Hg2SnS2Te (I4/mmm) (at 1.5 GPa) was studied in DFT-PBEsol, where its near-Fermi-level density of states (DOS, window half-width ≈ 0.2 eV) equals 0.293 states/eV per atom.